| Crystal | Space group | System | Theory | Result | experimental value |
|---|---|---|---|---|---|
| Hf2Se | Pnnm | - | r2SCAN+rVV10 | volume 19.3 Å³ per atom | - |
| Ag2SrSi2 | I4/mmm | (101) surface plane | r²SCAN | work function 2.43 eV | - |
| In2Ca2SeS4 | P-3m1 | - | TASK | computed excess of the least direct gap over the band gap in TASK 0.00 eV | - |
| Ca3V2O8 | C2/m | - | a fit to the RPA's screening (on r2SCAN's bands) | inverse range of the screening 1.41 Å⁻¹ | - |
| perovskite SrGeO3 | - | - | r²SCAN | hole mass in the lightest direction 1.72 mₑ; hole mass in the heaviest direction 1.72 mₑ; distance from the holes' edge to the other spin's 0.00 eV; holes' distance to the next band at their edge 0.00 eV | - |
| In2Se | P-3m1 | - | r2SCAN+rVV10 | density 6.41 g/cm³; energy above competing phases 49 meV/atom; cohesive energy 3.05 eV/atom; states at Fermi level 0.29 per eV per atom | In2Se (phase not stated): density 6.17 g/cm³ |
| SiTeS | P21/c | - | DD-r2SCANH with spin-orbit coupling | computed band gap 2.83 eV | - |
| ZnZr2N | P63/mmc | - | r²SCAN | root-mean-square Fermi velocity 4.85 10⁵ m/s; plasma frequency along a 4.21 eV; plasma frequency along b 4.21 eV; plasma frequency along c 2.64 eV | - |
| Bi2O3 | Pccn | - | r2SCAN with the gap of HSE06, with independent particles | film's extinction coefficient k at 532 nm 0.00; film's refractive index n at 532 nm 2.28 | - |
| NiMn3 | P-4m2 | double counting: fixed, bands: r2scan, kelvin: 600, wavelength: 5000 | r2SCAN+DMFT at 600 K with a fixed double counting, paramagnetic, from the conductivity under 0.5 eV | plasma energy of the conductivity under 0.5 eV by DMFT 4.30 eV | - |
| HfScN2 | R-3m | - | Eliashberg theory (on r2SCAN's linear response, with PBEsol's spin-orbit correction) | Sommerfeld coefficient γ in r2SCAN, with any correction for spin-orbit coupling 2.95 mJ/(mol K²); superconducting temperature by anisotropic Eliashberg theory in r2SCAN, with any correction for spin-orbit coupling 1.5 K; electron-phonon coupling λ 0.44; superconducting temperature by isotropic Eliashberg theory 1.3 K; London penetration depth without defects in r2SCAN, with any correction for spin-orbit coupling 35 nm; coherence length without defects in r2SCAN, with any correction for spin-orbit coupling 689 nm | - |
| Ti2In2O7 | C2/m | - | r2SCANh | computed least direct gap 4.70 eV; density 4.86 g/cm³; energy above competing phases 32 meV/atom | - |